Simulation summary

LAK on r2SCAN geometries gives an O atom (bonded to 1 Ga and 2 Zn; 2.89 Å from the defect) at an O vacancy (charge 0; the missing O was bonded to 1 Ga and 2 Zn; nearest metals Ga at 1.5 Å, Zn at 1.7 Å, Zn at 1.9 Å, Ga at 2.7 Å and Ga at 2.7 Å) in amorphous InGaZnO4 (cooled at 270 K/ps) (remark: such values missed their lab check; a learned potential made the glass; includes a lasting rearrangement of the glass) a C_Q (e²qQ/h) of ¹⁷O of 5.43 MHz.